ordered Sn0.5Ge0.5S2, 2D form, -2% uniaxial strain in its plane, at right angles to a shortest lattice vector by PET-MAD-S 1.6+D3(BJ) (machine-learned potential) → strain-induced change in total energy 3.441 meV/atom, uniaxial membrane stress (negative in compression) -1.539 N/m